Simulation summary

Q: What does r²SCAN+U+rVV10 shifted to the HSE06 gap give for molybdenum pentafluoride (space group C2/m)?
A: The computed onset above band gap is 1.46 eV, the onset of direct absorption at 10 per μm is 4.02 eV, the direct absorption at 589 nm is 0.00 per μm and the efficiency of an ideal solar cell 0.5 μm thick by direct absorption is 2.5 %.